Simulation summary

[PBEsol] SnGeTe₂ in #8, Al_Sn, on 1 of 9 sublattice sites (remark: doubtful: the cells may differ in a second way, such as a distortion that only some of them made, so their differences needn't come from the stated change): substitution energy = 0.33 eV
[r2SCAN] rocksalt VC in #225: average DOS within approximately ±0.4 eV of the Fermi level = 0.544 states/eV per atom
[PBE] delafossite PdCoO₂, Cl_O, on 1 of 14 sublattice sites: lattice parameter along the a axis = 2.892 angstrom, unit cell dimension c = 18.18 angstrom, doped-site bond distance d_avg, averaged over the 4 nearest neighbours = 2.133 angstrom, ΔV_atom/V_atom = 4.029 %
[PBEsol] WMo(001) surface in #74, 4.5 Å thick (remark: doubtful): average DOS within approximately ±0.2 eV of the Fermi level = 0.823 states/eV per atom
[PBE] VW₂N₃ in #38, Sn_W (site 1 of 2), with 25% tin (remark: doubtful: the average over energy may be far from the value at the Fermi level itself, and can even change the other way): average DOS within approximately ±0.4 eV of the Fermi level = 0.430 states/eV per atom
[PBEsol] SiGeO₄(110) surface in #109, 8.6 Å thick: CBM depth below vacuum = 5.47 eV
[LDA] GeSSe in P3m1, neutral S-on-Se antisite (site 1 of 2), 24-atom cell, from the pure elements (remark: doubtful: it includes the strain energy of another functional's geometry): defect formation energy = -0.33 eV
[r2SCAN] BaGa2Au3 in P-3m1: E_form = -0.51 eV per atom